defect complex of an oxygen vacancy and an added fluorine atom near the a-Al2O3/a-SiO2 heterointerface, at a depth of 5.2 Å in amorphous Al2O3 from interface 1 by TASK (remark: one site in one model; shallow levels aren't counted; includes a wider rearrangement of the stack) → energetically favored charge state with the Fermi level at the top of the valence band of amorphous Al2O3 1 e, defect charge state with the Fermi level at the conduction band edge of amorphous Al2O3 -1 e